DFT results

[r2SCAN meta-GGA] Ca at the Mo Σ3 (112) symmetric tilt GB with [1-10] tilt axis (bcc), energetically preferred site, 0.73 nm² of boundary area per solute atom: minimum Ca-Mo distance from the solute = 2.74 Å, Bader charge on the Ca solute atom = 1.07 e, Voronoi cell volume of the Ca solute = 17.4 Å3